First-principles data

Q: What does r²SCAN+rVV10 with HSE06 band edges give for Te vacancy in HgCd7Te8 (F-43m) (site 16e at 0.87 0.87 0.87, in the growth that favours it most) (remark: further charges may be stable)?
A: The formation energy at the VBM for charge state +2 is 0.81 eV and the formation energy at the VBM for charge state 0 is 1.79 eV.